| crystal | system | functional | remark | Bader charge transfer from defect to electrode, in electrons gained by the electrode |
|---|---|---|---|---|
| oxygen vacancy in TiN(001)/monoclinic HfO2(010)/TiN(001) capacitor stack with 7.5 nm⁻² of additional oxygen | 2.1 Å from the electrode's outer plane at interface 2, at a site bonded to 2 Hf + 1 Ti, 9.4×10¹³ per cm² | GGA-PBEsol | one site in one model | 0.94 |